With MN15, we obtain for BeSTe3Zn3 (space group Cm) (remark: doubtful: it includes the strain energy of another functional's geometry) an alloy formation enthalpy from the I-42m parent compounds BeZn3Te4 and BeZn3S4 of 30.64 meV per atom.